DFT results

1. hexagonal AsMnRu in P6̄2m: r²SCAN+rVV10 E_form -0.40 eV per atom
2. trigonal Ga₂Se₄V in P3̄m1: r²SCAN+rVV10 E_form -0.81 eV per atom
3. tetragonal Cu₂LiPS₄ in I4̄2m: DFT-r2SCAN E_form -0.61 eV per atom
4. triclinic Ca₂Co₃Fe₂O₁₀ in P1: PBE+U E_form -1.83 eV per atom